Relaxed structures from a DFT study of these cases:
- the reaction Ti(tfac)2* + Htfac(g) → Ti(tfac)3* + H* (on O) (tfac = trifluoroacetylacetonate) at a top Ti atom (originally bonded to 5 O) on bare anatase TiO2(101)
- a top Ti atom (originally bonded to 5 O) carrying 2 tfac (the surface has 2 H on its O atoms; tfac = trifluoroacetylacetonate) on bare anatase TiO2(101)
- a top Ti atom (originally bonded to 5 O) carrying 3 tfac (the surface has 3 H on its O atoms; tfac = trifluoroacetylacetonate) on bare anatase TiO2(101)

They can include metastable forms and reference structures, such as a clean host or a free molecule. Learned potentials proposed many of the starting structures, and made any amorphous part.

A slab (C15F9H15O134Ti64), relaxed in r2SCAN+rVV10 with the first 48 atoms held:
237
Lattice="12.7285 0 0 -3.7716 12.1569 0 0 0 32.5" pbc="T T F"
O 11.499 0.903 6
O 6.255 2.423 6
O 1.01 3.942 6
O 8.494 5.462 6
O 3.249 6.982 6
O -1.995 8.501 6
O 5.488 10.021 6
O 0.244 11.54 6
O 8.688 0.63 6.66
O 3.443 2.15 6.66
O 10.927 3.67 6.66
O 5.682 5.189 6.66
O 0.438 6.709 6.66
O 7.922 8.229 6.66
O 2.677 9.748 6.66
O -2.568 11.268 6.66
Ti 2.732 0.33 6.878
Ti 10.216 1.849 6.878
Ti 4.971 3.369 6.878
Ti -0.273 4.889 6.878
Ti 7.211 6.408 6.878
Ti 1.966 7.928 6.878
Ti 9.45 9.448 6.878
Ti 4.205 10.967 6.878
Ti 12.449 0.203 7.408
O 1.151 1.494 7.402
Ti 7.205 1.722 7.408
O 8.635 3.014 7.402
Ti 1.96 3.242 7.408
O 3.39 4.533 7.402
Ti 9.444 4.762 7.408
O -1.854 6.053 7.402
Ti 4.199 6.281 7.408
O 5.63 7.573 7.402
Ti -1.045 7.801 7.408
O 0.385 9.092 7.402
Ti 6.439 9.32 7.408
O 7.869 10.612 7.402
Ti 1.194 10.84 7.408
O 2.624 12.132 7.402
O 10.98 1.286 8.378
O 5.735 2.806 8.378
O 0.491 4.326 8.378
O 7.974 5.845 8.378
O 2.73 7.365 8.378
O -2.515 8.884 8.378
O 4.969 10.404 8.378
O -0.276 11.924 8.378
O 7.549 1.468 9.45
O 2.304 2.989 9.445
O 9.786 4.51 9.446
O 4.542 6.03 9.45
O -0.702 7.55 9.45
O 6.781 9.068 9.453
O 1.541 10.586 9.464
O -3.704 12.104 9.455
Ti 11.403 0.979 10.318
Ti 6.132 2.51 10.311
Ti 0.897 4.027 10.32
Ti 8.377 5.55 10.321
Ti 3.133 7.071 10.322
Ti -2.11 8.588 10.32
Ti 5.371 10.102 10.324
Ti 0.149 11.608 10.311
O 4.703 1.223 10.378
O -0.543 2.742 10.38
O 6.936 4.264 10.378
O 1.694 5.785 10.381
O 9.175 7.305 10.382
O 3.932 8.824 10.39
O -1.309 10.34 10.381
O 6.175 11.862 10.381
O 2.373 0.593 10.929
O 9.86 2.112 10.927
O 4.614 3.631 10.926
O -0.632 5.151 10.923
O 6.852 6.672 10.933
O 1.608 8.191 10.938
O 9.092 9.711 10.933
O 3.85 11.231 10.941
Ti 8.443 0.819 10.979
Ti 3.181 2.329 10.981
Ti 10.668 3.857 10.98
Ti 5.422 5.38 10.985
Ti 0.18 6.898 10.988
Ti 7.664 8.423 10.991
Ti -2.809 11.455 11.012
Ti 2.429 9.932 11.051
O 12.25 0.355 11.849
O 6.998 1.878 11.843
O 1.754 3.395 11.84
O 9.231 4.915 11.841
O 3.992 6.442 11.846
O -1.257 7.96 11.847
O 6.225 9.476 11.85
O 0.97 11.001 11.852
O 3.525 2.085 12.948
O 11.006 3.616 12.944
O 0.511 6.649 12.949
O 8.774 0.574 12.96
O 5.758 5.129 12.95
O 8.001 8.177 12.96
O 2.743 9.699 12.99
O -2.474 11.192 12.978
Ti 12.621 0.098 13.802
Ti 7.306 1.637 13.762
Ti 2.097 3.145 13.803
Ti 9.568 4.668 13.804
Ti 4.32 6.193 13.805
Ti -0.919 7.717 13.801
Ti 6.558 9.222 13.817
Ti 1.347 10.723 13.794
O 5.903 0.339 13.857
O 0.673 1.849 13.868
O 8.143 3.367 13.868
O 2.904 4.893 13.861
O 10.38 6.416 13.873
O 5.14 7.935 13.895
O -0.102 9.452 13.888
O 7.383 10.979 13.87
O 11.075 1.229 14.407
O 5.82 2.739 14.41
O 0.576 4.26 14.387
O 8.054 5.781 14.404
O 2.81 7.295 14.417
O -2.424 8.819 14.448
O -0.2 11.865 14.434
Ti 4.368 1.442 14.472
Ti -0.866 2.979 14.459
Ti 6.613 4.5 14.468
Ti 1.376 6.014 14.467
Ti 8.86 7.543 14.476
O 5.069 10.347 14.457
Ti 5.891 12.092 14.455
Ti 3.655 9.03 14.641
Ti -1.602 10.572 14.563
O 2.979 2.505 15.345
O 10.442 4.002 15.338
O 5.204 5.529 15.347
O -0.03 7.066 15.341
O 8.193 0.968 15.359
O 7.441 8.589 15.357
O 2.159 10.162 15.389
O -3.032 11.627 15.358
O 4.788 1.156 16.421
O -0.443 2.717 16.403
O 7.019 4.201 16.411
O 1.741 5.686 16.405
O 9.213 7.227 16.411
O 6.296 11.878 16.437
O 3.904 8.787 16.451
O -1.219 10.284 16.515
Ti 8.471 0.758 17.239
Ti 0.266 6.834 17.343
Ti 2.598 9.761 17.267
O 1.901 0.976 17.381
Ti 3.357 2.264 17.378
O 9.368 2.456 17.395
Ti 10.79 3.768 17.376
O 4.094 4.004 17.39
Ti 5.567 5.331 17.361
O -1.154 5.513 17.352
O 6.444 6.95 17.385
Ti 7.693 8.237 17.375
O 1.137 8.55 17.431
O 8.578 10.127 17.387
Ti -2.622 11.37 17.369
O 3.384 11.574 17.425
Ti 5.533 0.556 17.919
Ti 0.32 2.151 17.898
Ti 7.783 3.643 17.907
Ti 2.451 5.107 17.921
Ti 10.007 6.68 17.892
Ti 7.183 11.298 17.862
O 12.339 0.368 18.132
O 7.086 1.8 18.114
O -1.214 7.887 18.085
O 1.049 10.962 18.149
O 1.837 3.315 18.196
O 9.306 4.844 18.153
O 4.006 6.27 18.223
Ti -0.418 9.746 18.153
H 3.961 7.238 18.282
H 5.45 9.334 18.309
O 6.406 9.509 18.261
O 4.299 1.564 18.802
O 11.753 3.083 18.785
O 6.492 4.554 18.792
O 1.181 6.09 18.771
O 8.733 7.617 18.803
O 9.488 0.01 18.861
O -1.793 10.747 18.857
O 3.521 9.269 18.954
H 5.254 11.73 19.593
O 0.034 9.175 20.102
H -2.653 8.576 20.414
H 6.895 5.859 20.521
F 8.063 11.252 20.478
Ti 3.592 9.119 20.689
H 0.106 11.859 20.792
O 4.932 7.67 20.867
O 2.212 7.823 20.85
C -0.59 8.482 20.948
F 2.7 5.15 21.014
O 5.221 10.314 20.961
O 2.498 10.756 20.984
H 5.043 0.924 21.23
C -2.012 8.811 21.271
C 1.355 7.069 21.404
C 6.082 7.588 21.394
H -2.103 9.888 21.424
C 6.67 6.234 21.526
C 6.347 9.993 21.468
C 4.52 0.043 21.608
C 0.025 7.363 21.577
C 7.327 11.155 21.62
F 10.482 0.16 21.804
C 6.804 8.735 21.779
H 5.926 5.555 21.945
C 1.942 5.759 21.942
C 1.728 11.128 21.935
H 7.576 6.237 22.127
H -2.36 8.268 22.148
H -0.586 6.687 22.156
H 7.788 8.623 22.204
F 1.001 4.897 22.338
H 3.913 0.323 22.466
F 8.194 10.969 22.621
O 3.568 9.078 22.809
F 2.74 6.014 22.993
C 1.793 10.593 23.229
C 2.75 9.649 23.576
H 1.137 10.985 23.99
C 2.872 9.21 25.043
F 2.506 7.926 25.17
F 4.14 9.319 25.458
F 2.104 9.936 25.869

A slab (C15F9H15O134Ti64), relaxed in r2SCAN+rVV10 with the first 48 atoms held:
237
Lattice="12.7285 0 0 -3.7716 12.1569 0 0 0 32.5" pbc="T T F"
O 11.499 0.903 6
O 6.255 2.423 6
O 1.01 3.942 6
O 8.494 5.462 6
O 3.249 6.982 6
O -1.995 8.501 6
O 5.488 10.021 6
O 0.244 11.54 6
O 8.688 0.63 6.66
O 3.443 2.15 6.66
O 10.927 3.67 6.66
O 5.682 5.189 6.66
O 0.438 6.709 6.66
O 7.922 8.229 6.66
O 2.677 9.748 6.66
O -2.568 11.268 6.66
Ti 2.732 0.33 6.878
Ti 10.216 1.849 6.878
Ti 4.971 3.369 6.878
Ti -0.273 4.889 6.878
Ti 7.211 6.408 6.878
Ti 1.966 7.928 6.878
Ti 9.45 9.448 6.878
Ti 4.205 10.967 6.878
Ti 12.449 0.203 7.408
O 1.151 1.494 7.402
Ti 7.205 1.722 7.408
O 8.635 3.014 7.402
Ti 1.96 3.242 7.408
O 3.39 4.533 7.402
Ti 9.444 4.762 7.408
O -1.854 6.053 7.402
Ti 4.199 6.281 7.408
O 5.63 7.573 7.402
Ti -1.045 7.801 7.408
O 0.385 9.092 7.402
Ti 6.439 9.32 7.408
O 7.869 10.612 7.402
Ti 1.194 10.84 7.408
O 2.624 12.132 7.402
O 10.98 1.286 8.378
O 5.735 2.806 8.378
O 0.491 4.326 8.378
O 7.974 5.845 8.378
O 2.73 7.365 8.378
O -2.515 8.884 8.378
O 4.969 10.404 8.378
O -0.276 11.924 8.378
O 2.303 2.992 9.446
O 9.787 4.508 9.45
O -0.698 7.549 9.45
O 6.779 9.07 9.45
O -3.708 12.109 9.447
O 7.553 1.466 9.457
O 4.539 6.028 9.451
O 1.544 10.586 9.463
Ti 11.387 0.991 10.321
Ti 6.141 2.502 10.31
Ti 0.896 4.029 10.321
Ti 8.375 5.545 10.322
Ti 3.135 7.069 10.323
Ti -2.107 8.587 10.321
Ti 5.371 10.104 10.32
Ti 0.151 11.609 10.31
O 4.703 1.222 10.38
O -0.549 2.748 10.377
O 6.937 4.259 10.382
O 1.693 5.786 10.38
O 9.177 7.303 10.378
O 3.933 8.824 10.388
O -1.309 10.341 10.38
O 6.172 11.863 10.381
O 2.373 0.595 10.92
O 9.859 2.112 10.939
O 4.614 3.63 10.926
O -0.632 5.154 10.935
O 6.85 6.67 10.92
O 1.61 8.192 10.944
O 9.093 9.712 10.923
O 3.851 11.23 10.946
Ti 8.443 0.812 11.004
Ti 3.181 2.333 10.982
Ti 10.668 3.863 10.989
Ti 5.421 5.375 10.989
Ti 0.18 6.901 10.991
Ti 7.669 8.416 10.984
Ti 2.431 9.93 11.05
Ti -2.817 11.462 10.981
O 12.238 0.359 11.844
O 6.997 1.869 11.848
O 1.748 3.395 11.84
O 9.228 4.916 11.844
O 3.99 6.444 11.849
O -1.255 7.952 11.843
O 6.225 9.48 11.85
O 0.978 10.998 11.849
O 3.518 2.092 12.948
O 5.761 5.138 12.949
O 7.995 8.165 12.938
O -2.492 11.212 12.946
O 8.78 0.564 12.99
O 11.001 3.611 12.954
O 0.525 6.654 12.962
O 2.761 9.702 12.997
Ti 12.585 0.118 13.802
Ti 7.319 1.623 13.767
Ti 2.091 3.152 13.806
Ti 9.562 4.665 13.812
Ti 4.32 6.192 13.812
Ti -0.913 7.706 13.808
Ti 6.556 9.23 13.796
Ti 1.35 10.723 13.791
O 5.903 0.333 13.871
O 0.661 1.857 13.869
O 8.141 3.363 13.87
O 2.891 4.903 13.86
O 10.39 6.406 13.863
O 5.135 7.942 13.905
O -0.106 9.453 13.86
O 7.372 10.984 13.883
O 11.071 1.229 14.425
O 5.812 2.737 14.399
O 0.57 4.265 14.404
O 8.056 5.778 14.414
O -2.429 8.821 14.391
O -0.206 11.867 14.404
Ti 4.365 1.448 14.468
Ti -0.868 2.99 14.475
Ti 6.607 4.489 14.47
Ti 1.372 6.021 14.493
O 2.818 7.296 14.471
Ti 8.868 7.536 14.454
O 5.076 10.346 14.493
Ti -1.619 10.581 14.459
Ti 5.886 12.09 14.539
Ti 3.649 9.034 14.653
O 2.967 2.505 15.343
O 5.186 5.506 15.338
O 7.472 8.588 15.32
O -3.045 11.609 15.344
O 8.178 0.976 15.367
O 10.438 4.016 15.351
O -0.037 7.071 15.358
O 2.133 10.125 15.385
O 4.762 1.158 16.417
O -0.467 2.714 16.413
O 7.006 4.184 16.408
O 1.722 5.665 16.439
O 9.271 7.261 16.4
O -1.246 10.27 16.41
O 3.944 8.855 16.491
O 6.285 11.934 16.527
Ti 8.476 0.779 17.255
O 6.501 6.891 17.306
Ti 7.687 8.245 17.308
Ti 2.576 9.804 17.291
O 1.878 0.956 17.377
Ti 3.332 2.253 17.386
O 9.354 2.478 17.418
Ti 10.775 3.79 17.39
O 4.076 3.988 17.409
Ti 5.573 5.33 17.363
O -1.145 5.53 17.391
Ti 0.285 6.805 17.39
O 1.116 8.544 17.415
H 5.356 9.27 17.368
O 8.556 10.13 17.444
Ti -2.691 11.38 17.354
O 3.345 11.583 17.408
O 6.224 9.467 17.796
Ti 5.516 0.559 17.909
Ti 0.288 2.135 17.905
Ti 7.764 3.654 17.917
Ti 2.474 5.085 17.945
Ti 9.994 6.719 17.923
Ti -0.453 9.731 17.906
Ti 7.118 11.226 18.03
O 12.329 0.348 18.139
O 7.053 1.816 18.11
O 9.297 4.876 18.142
O 4.016 6.3 18.149
O 1.022 10.949 18.123
O 1.809 3.301 18.182
H 3.963 7.267 18.197
O -1.174 7.902 18.187
O 4.271 1.541 18.81
O 11.733 3.082 18.796
O 6.477 4.557 18.797
O 1.226 6.107 18.814
O 8.713 7.662 18.777
O -1.754 10.667 18.79
O 9.336 0.035 18.884
O 3.328 9.252 18.99
H 5.003 11.771 19.558
O 7.351 10.697 19.982
F 3.117 4.649 20.41
Ti 3.505 9.169 20.709
H -2.782 11.007 20.682
H 8.006 1.544 20.775
H 6.25 1.568 20.782
H -1.319 8.839 20.828
O 5.404 8.859 20.847
O 3.621 11.209 20.84
O 3.189 7.24 20.982
O 1.511 9.296 21.012
C 7.98 10.297 20.986
F 5.917 6.164 21.263
C 7.131 1.336 21.392
C 2.172 6.602 21.386
C 9.163 11.084 21.443
C 2.415 5.092 21.484
C 6.418 8.448 21.511
C 0.663 8.483 21.497
H 8.879 12.137 21.5
F 1.287 4.386 21.551
C 0.952 7.13 21.745
C -0.715 9.007 21.728
C 7.607 9.109 21.677
C 3.338 12.049 21.768
H -0.679 10.08 21.908
H 0.165 6.474 22.084
C 6.231 7.079 22.181
H 7.121 1.985 22.264
H 8.32 8.687 22.369
H -3.189 10.747 22.407
F 3.151 4.812 22.565
H -1.201 8.49 22.555
F 7.344 6.665 22.813
O 3.452 9.357 22.8
F 5.246 7.119 23.09
C 3.023 11.67 23.077
C 3.13 10.351 23.498
H 6.539 0.277 23.795
F 1.742 9.211 25.014
C 2.834 9.996 24.961
F 3.852 9.322 25.501
F 2.597 11.073 25.724

A slab (C15F9H15O134Ti64), relaxed in r2SCAN+rVV10 with the first 48 atoms held:
237
Lattice="12.7285 0 0 -3.7716 12.1569 0 0 0 32.5" pbc="T T F"
O 11.499 0.903 6
O 6.255 2.423 6
O 1.01 3.942 6
O 8.494 5.462 6
O 3.249 6.982 6
O -1.995 8.501 6
O 5.488 10.021 6
O 0.244 11.54 6
O 8.688 0.63 6.66
O 3.443 2.15 6.66
O 10.927 3.67 6.66
O 5.682 5.189 6.66
O 0.438 6.709 6.66
O 7.922 8.229 6.66
O 2.677 9.748 6.66
O -2.568 11.268 6.66
Ti 2.732 0.33 6.878
Ti 10.216 1.849 6.878
Ti 4.971 3.369 6.878
Ti -0.273 4.889 6.878
Ti 7.211 6.408 6.878
Ti 1.966 7.928 6.878
Ti 9.45 9.448 6.878
Ti 4.205 10.967 6.878
Ti 12.449 0.203 7.408
O 1.151 1.494 7.402
Ti 7.205 1.722 7.408
O 8.635 3.014 7.402
Ti 1.96 3.242 7.408
O 3.39 4.533 7.402
Ti 9.444 4.762 7.408
O -1.854 6.053 7.402
Ti 4.199 6.281 7.408
O 5.63 7.573 7.402
Ti -1.045 7.801 7.408
O 0.385 9.092 7.402
Ti 6.439 9.32 7.408
O 7.869 10.612 7.402
Ti 1.194 10.84 7.408
O 2.624 12.132 7.402
O 10.98 1.286 8.378
O 5.735 2.806 8.378
O 0.491 4.326 8.378
O 7.974 5.845 8.378
O 2.73 7.365 8.378
O -2.515 8.884 8.378
O 4.969 10.404 8.378
O -0.276 11.924 8.378
O 2.304 2.991 9.448
O 9.786 4.508 9.449
O -0.699 7.549 9.449
O 7.552 1.467 9.455
O 4.539 6.028 9.452
O 6.779 9.071 9.45
O 1.543 10.586 9.462
O -3.706 12.108 9.451
Ti 11.39 0.989 10.322
Ti 6.138 2.504 10.309
Ti 0.897 4.028 10.322
Ti 8.375 5.546 10.321
Ti 3.134 7.068 10.323
Ti -2.108 8.589 10.32
Ti 5.371 10.104 10.32
Ti 0.149 11.611 10.307
O 4.702 1.224 10.381
O -0.549 2.747 10.378
O 6.935 4.261 10.382
O 1.692 5.785 10.38
O 9.176 7.304 10.378
O 3.933 8.824 10.387
O -1.309 10.343 10.38
O 6.173 11.863 10.38
O 2.373 0.595 10.925
O 9.859 2.112 10.937
O 4.613 3.63 10.93
O -0.633 5.153 10.933
O 6.849 6.671 10.921
O 1.609 8.192 10.941
O 9.093 9.712 10.927
O 3.851 11.231 10.941
Ti 8.443 0.813 11
Ti 3.181 2.333 10.988
Ti 10.667 3.862 10.988
Ti 5.42 5.377 10.992
Ti 0.18 6.9 10.99
Ti 7.669 8.417 10.985
Ti 2.433 9.929 11.047
Ti -2.817 11.463 10.99
O 12.24 0.357 11.847
O 6.997 1.872 11.845
O 1.746 3.395 11.842
O 9.228 4.916 11.843
O -1.255 7.955 11.843
O 6.223 9.48 11.85
O 0.976 10.999 11.847
O 3.988 6.446 11.85
O 7.995 8.168 12.938
O 8.774 0.563 12.983
O 3.515 2.091 12.955
O 11 3.611 12.953
O 5.759 5.142 12.953
O 0.523 6.654 12.959
O 2.76 9.703 12.993
O -2.488 11.211 12.96
Ti 12.588 0.114 13.809
Ti 7.313 1.631 13.761
Ti 2.087 3.151 13.81
Ti 9.56 4.667 13.81
Ti 4.316 6.193 13.815
Ti -0.916 7.712 13.805
Ti 6.553 9.232 13.797
Ti 1.34 10.731 13.779
O 5.895 0.34 13.867
O 0.659 1.856 13.873
O 8.136 3.368 13.866
O 2.887 4.904 13.859
O 10.387 6.409 13.859
O 5.131 7.944 13.907
O -0.111 9.458 13.864
O 7.37 10.984 13.883
O 11.067 1.231 14.418
O 5.809 2.743 14.4
O 0.566 4.265 14.408
O 8.054 5.779 14.413
O -2.429 8.822 14.403
O -0.206 11.868 14.426
Ti 4.363 1.451 14.48
Ti -0.872 2.989 14.476
Ti 6.604 4.494 14.474
Ti 1.369 6.021 14.488
O 2.814 7.299 14.469
Ti 8.866 7.537 14.453
O 5.073 10.347 14.496
Ti -1.621 10.583 14.486
Ti 5.882 12.095 14.529
Ti 3.644 9.038 14.649
O 10.438 4.018 15.349
O 5.179 5.508 15.343
O 7.469 8.586 15.317
O 8.179 0.99 15.356
O 2.957 2.507 15.35
O -0.04 7.071 15.352
O 2.134 10.136 15.367
O -3.049 11.611 15.356
O 4.766 1.186 16.429
O -0.477 2.698 16.42
O 7 4.192 16.414
O 1.722 5.67 16.434
O 9.259 7.255 16.397
O -1.254 10.265 16.445
O 3.925 8.859 16.501
O 6.279 11.947 16.517
Ti 8.463 0.792 17.245
O 6.492 6.891 17.309
Ti 7.683 8.241 17.307
H 5.342 9.267 17.326
Ti 2.553 9.826 17.263
O 1.861 0.958 17.387
Ti 3.318 2.26 17.391
O 9.347 2.49 17.407
Ti 10.773 3.792 17.39
O 4.063 3.994 17.417
Ti 5.563 5.332 17.371
O -1.148 5.53 17.379
Ti 0.275 6.818 17.376
O 1.107 8.557 17.396
O 8.554 10.128 17.44
Ti -2.689 11.372 17.377
O 3.334 11.611 17.375
O 6.212 9.468 17.753
Ti 5.515 0.577 17.923
Ti 0.277 2.128 17.915
Ti 7.762 3.664 17.921
Ti 2.457 5.093 17.945
Ti 9.991 6.717 17.918
Ti -0.446 9.739 17.955
Ti 7.109 11.219 18.002
O 7.051 1.832 18.117
O 9.297 4.879 18.15
O 1.005 10.979 18.079
O 12.313 0.334 18.186
O 1.794 3.307 18.194
O 4.007 6.299 18.178
H 3.959 7.264 18.232
O -1.179 7.899 18.181
O 4.25 1.549 18.817
O 11.724 3.084 18.802
O 6.47 4.563 18.805
O 1.212 6.119 18.805
O 8.717 7.665 18.773
O -1.765 10.677 18.818
O 9.33 0.06 18.876
O 3.24 9.391 19.02
H 5.039 11.72 19.521
O 7.144 10.576 19.967
H -1.801 8.647 20.471
O 0.922 9.164 20.51
F 3.08 4.801 20.552
H -3.087 11.094 20.596
H 5.635 1.913 20.658
Ti 2.95 9.415 20.72
H 7.373 1.711 20.798
O 2.778 11.45 20.755
O 2.924 7.46 21.022
C 7.628 10.631 21.116
H 12.463 0.288 21.187
C 0.191 8.351 21.181
C 6.432 1.583 21.335
C 8.899 11.382 21.344
C 1.968 6.723 21.405
C -1.232 8.734 21.402
O 4.806 9.555 21.354
C 2.379 5.261 21.616
C 0.668 7.118 21.649
C 6.241 0.143 21.666
H -1.27 9.783 21.695
F 1.335 4.451 21.792
H -0.033 6.409 22.06
H 6.413 2.209 22.224
H -1.698 8.111 22.163
C 6.984 10.001 22.224
C 5.702 9.508 22.266
H -3.439 11.246 22.351
F 3.179 5.153 22.683
O 2.275 9.607 22.694
C 1.954 11.94 22.919
H 7.551 9.935 23.141
C 1.868 10.616 23.323
F 4.424 7.879 23.432
H 5.414 0.563 23.595
C 5.253 8.906 23.61
F 4.611 9.846 24.335
F 6.284 8.476 24.351
F -0.023 9.727 24.384
C 1.183 10.276 24.653
F 1.884 9.387 25.353
F 0.973 11.35 25.424

A slab (C15F9H15O134Ti64), relaxed in r2SCAN+rVV10 with the first 48 atoms held:
237
Lattice="12.7285 0 0 -3.7716 12.1569 0 0 0 32.5" pbc="T T F"
O 11.499 0.903 6
O 6.255 2.423 6
O 1.01 3.942 6
O 8.494 5.462 6
O 3.249 6.982 6
O -1.995 8.501 6
O 5.488 10.021 6
O 0.244 11.54 6
O 8.688 0.63 6.66
O 3.443 2.15 6.66
O 10.927 3.67 6.66
O 5.682 5.189 6.66
O 0.438 6.709 6.66
O 7.922 8.229 6.66
O 2.677 9.748 6.66
O -2.568 11.268 6.66
Ti 2.732 0.33 6.878
Ti 10.216 1.849 6.878
Ti 4.971 3.369 6.878
Ti -0.273 4.889 6.878
Ti 7.211 6.408 6.878
Ti 1.966 7.928 6.878
Ti 9.45 9.448 6.878
Ti 4.205 10.967 6.878
Ti 12.449 0.203 7.408
O 1.151 1.494 7.402
Ti 7.205 1.722 7.408
O 8.635 3.014 7.402
Ti 1.96 3.242 7.408
O 3.39 4.533 7.402
Ti 9.444 4.762 7.408
O -1.854 6.053 7.402
Ti 4.199 6.281 7.408
O 5.63 7.573 7.402
Ti -1.045 7.801 7.408
O 0.385 9.092 7.402
Ti 6.439 9.32 7.408
O 7.869 10.612 7.402
Ti 1.194 10.84 7.408
O 2.624 12.132 7.402
O 10.98 1.286 8.378
O 5.735 2.806 8.378
O 0.491 4.326 8.378
O 7.974 5.845 8.378
O 2.73 7.365 8.378
O -2.515 8.884 8.378
O 4.969 10.404 8.378
O -0.276 11.924 8.378
O 2.303 2.99 9.447
O 9.786 4.509 9.446
O -0.7 7.551 9.45
O 6.779 9.072 9.45
O 7.55 1.467 9.454
O 4.537 6.028 9.454
O 1.544 10.586 9.467
O -3.704 12.107 9.455
Ti 11.398 0.983 10.319
Ti 6.138 2.505 10.309
Ti 0.895 4.029 10.32
Ti 8.373 5.546 10.32
Ti 3.134 7.068 10.323
Ti -2.11 8.59 10.32
Ti 5.37 10.105 10.32
Ti 0.147 11.612 10.306
O 4.701 1.222 10.38
O -0.548 2.745 10.378
O 6.933 4.262 10.381
O 1.691 5.788 10.381
O 9.175 7.305 10.378
O 3.929 8.826 10.386
O -1.307 10.343 10.382
O 6.174 11.862 10.382
O 2.374 0.593 10.928
O 9.859 2.111 10.933
O 4.612 3.63 10.93
O -0.633 5.154 10.931
O 6.848 6.671 10.922
O 1.609 8.194 10.945
O 9.093 9.713 10.928
O 3.849 11.23 10.945
Ti 8.445 0.816 10.998
Ti 3.181 2.334 10.986
Ti 10.666 3.86 10.985
Ti 5.419 5.378 10.996
Ti 0.179 6.901 10.99
Ti 7.667 8.417 10.984
Ti -2.812 11.458 11.01
Ti 2.435 9.928 11.05
O 12.245 0.358 11.848
O 6.996 1.875 11.843
O 1.747 3.397 11.838
O 9.224 4.913 11.838
O -1.256 7.963 11.844
O 6.215 9.476 11.849
O 3.99 6.453 11.851
O 0.975 10.998 11.854
O 10.997 3.616 12.947
O 7.991 8.173 12.934
O 8.768 0.564 12.975
O 3.513 2.091 12.952
O 5.753 5.141 12.956
O 0.52 6.663 12.955
O 2.755 9.701 13.015
O -2.482 11.204 12.977
Ti 12.603 0.109 13.802
Ti 7.311 1.633 13.759
Ti 2.082 3.156 13.804
Ti 9.555 4.666 13.805
Ti 4.314 6.194 13.817
Ti -0.925 7.721 13.804
Ti 6.547 9.235 13.798
Ti 1.33 10.739 13.771
O 5.889 0.343 13.864
O 0.66 1.858 13.869
O 8.133 3.367 13.868
O 2.883 4.913 13.851
O 10.38 6.415 13.85
O 5.122 7.949 13.923
O -0.11 9.462 13.882
O 7.368 10.986 13.873
O 11.067 1.235 14.405
O 5.807 2.744 14.399
O 0.563 4.269 14.396
O 8.044 5.779 14.396
Ti 8.861 7.536 14.446
O -2.43 8.823 14.428
O -0.207 11.872 14.439
Ti 4.359 1.458 14.479
Ti -0.877 2.989 14.468
Ti 6.601 4.495 14.484
Ti 1.365 6.024 14.478
O 2.811 7.306 14.481
O 5.067 10.344 14.506
Ti 5.889 12.099 14.513
Ti -1.613 10.579 14.55
Ti 3.643 9.04 14.668
O 8.176 0.988 15.349
O 2.955 2.521 15.343
O 10.432 4.019 15.341
O 5.173 5.507 15.342
O -0.047 7.074 15.345
O 7.46 8.592 15.31
O 2.133 10.159 15.39
O -3.049 11.626 15.359
O 4.762 1.204 16.43
O -0.474 2.716 16.409
O 6.995 4.19 16.428
O 1.707 5.684 16.422
O 9.211 7.214 16.375
O -1.242 10.287 16.5
O 6.283 11.942 16.479
O 3.891 8.861 16.552
Ti 8.471 0.78 17.23
Ti 2.513 9.852 17.245
O 6.455 6.902 17.299
Ti 7.664 8.232 17.3
O 1.867 0.983 17.378
Ti 3.307 2.284 17.383
O 9.33 2.488 17.384
Ti 10.762 3.779 17.388
O 4.048 4.017 17.405
Ti 5.55 5.326 17.378
O -1.156 5.514 17.375
Ti 0.242 6.835 17.358
O 1.103 8.583 17.411
H 5.338 9.285 17.369
O 8.577 10.117 17.407
Ti -2.667 11.376 17.363
O 3.317 11.636 17.37
O 6.219 9.477 17.771
Ti 5.511 0.617 17.93
Ti 0.28 2.137 17.9
Ti 7.753 3.659 17.945
Ti 2.429 5.121 17.935
Ti 9.969 6.698 17.887
Ti 7.146 11.222 17.949
O 12.32 0.35 18.14
O 7.058 1.825 18.138
O -1.243 7.898 18.064
Ti -0.443 9.745 18.106
O 1.789 3.329 18.207
O 9.29 4.86 18.163
O 3.99 6.303 18.21
H 3.948 7.269 18.154
O 1 11.012 18.158
O 9.409 0.048 18.821
O 4.235 1.588 18.815
O 11.71 3.064 18.797
O 6.452 4.571 18.81
O 1.188 6.141 18.795
O 8.696 7.645 18.752
O -1.799 10.745 18.858
O 3.276 9.571 19.116
H 5.24 11.821 19.617
O 7.327 10.594 19.938
O 0.141 9.048 20.028
H -2.395 9.012 20.343
H -3.05 11.554 20.615
H -0.559 11.723 20.554
F 8.048 2.758 20.693
Ti 3.382 9.627 20.791
C -0.421 8.349 20.895
H 12.274 0.647 21.002
C -1.9 8.442 21.125
C 7.736 10.841 21.087
O 4.185 11.532 21.081
C 7.38 0.506 21.19
C 6.02 0.728 21.181
H 5.634 1.737 21.188
H 10.379 7.451 21.203
O 5.242 9.193 21.189
F 9.597 1.377 21.33
O 2.576 7.971 21.268
C 8.858 11.81 21.29
F 2.893 5.237 21.44
C 1.372 11.795 21.363
C 8.316 1.698 21.477
O 1.796 10.597 21.461
C -0.09 12.01 21.504
H 3.438 0.894 21.704
C 1.647 7.214 21.721
C 0.295 7.396 21.69
H -2.063 8.929 22.094
H -0.301 6.68 22.236
C 5.936 9.556 22.209
C 7.113 10.251 22.237
H -0.486 11.353 22.279
H -3.529 11.84 22.323
C 2.216 5.945 22.361
F 8.134 2.093 22.75
F 1.273 5.145 22.876
H 7.536 10.468 23.206
F 3.073 6.251 23.346
C 5.278 9.168 23.533
F 3.951 9.491 23.453
F 5.35 7.855 23.752
F 5.771 9.796 24.601
